pre-reactive complex for gas-phase ligand exchange between MoH2(O)Cl2 and AlH3 to form MoH3(O)Cl and AlH2Cl, singlet / ωB97X-D3(BJ) / r(Al–Cl) for the bond made in the reaction 4.14 Å / Al-Cl Mayer bond order (bond formed by the reaction) 0.00